Calculated properties

According to hybrid DFT (HSE06), ScU3O10 (space group P-1) has a calculated energy band gap of 2.70 eV.